Computed values

crystal	system	functional	remark	shift relative to r2SCAN in the migration barrier over 10 Å from the lowest site [eV]
interstitial metal atom, Ag, in a-SiN:H with hydrogen concentration of 20 at.%	q = +1 e, averaged over the simulation cells	RPA on r²SCAN's orbitals	not checked against measurements; the glass is a bond-switching model; the guest binds to a flaw of the glass in some cells; from 1 of 4 cells	0.10